Computed values

formula	system	functional	remark	log10 of the stability constant at 25 °C
Cu(H2O)4+ + NO2- = Cu(NO2)(H2O)3 + H2O (aqueous)	ligand, in any protonation state: nitrite	LC-ωPBE-D3(BJ)/SMD//B3LYP-D4 with no outer waters	the same calculation in ωB97M-V/SMD missed its lab check; the method's mean absolute error on like measurements is 8.8 log units	5.1